α-quartz GeO2 in P3121, interstitial Mo, with the pure elements as reservoirs; r²SCAN with HSE06 band edges (remark: a lower state may be missing; an unsure finite-size correction; not checked against measurements); ΔH_f (E_F = E_VBM + E_g/2): 1.74 eV; defect charge state q (E_F at midgap): 3 e
arsenic triselenide in No. 12, interstitial carbon atom, under the most favourable growth conditions for the dopant, Δμ_C = 0 eV relative to the elemental phase; r²SCAN+rVV10 with HSE06 band edges (remark: a lower state may be missing; not checked against measurements); ΔH_f (E_F = E_VBM + E_g/2): 3.09 eV
wurtzite gallium nitride in No. 186, ruthenium-on-gallium substitution, each chemical potential set to the energy per atom of the pure element; HSE (remark: a lower state may be missing; a hybrid suits this metal reservoir poorly; not checked against measurements); ΔH_f (E_F = E_VBM + E_g/2): 3.56 eV; defect charge state q (E_F at midgap): 1 e; energy of formation for net charge +2 with the electron chemical potential at the VBM: 1.46 eV; energy of formation for net charge +1 with the electron chemical potential at the VBM: 1.95 eV; energy of formation for net charge 0 with the electron chemical potential at the VBM: 4.42 eV; energy of formation for net charge -1 with the electron chemical potential at the VBM: 7.33 eV
3R-MoS2 in R3m, Ga on Mo's site, with the pure elements as reservoirs; rev-vdW-DF2 with HSE06 band edges (remark: not checked against measurements); ΔH_f (E_F = E_VBM + E_g/2): 4.47 eV; defect charge state q (E_F at midgap): -1 e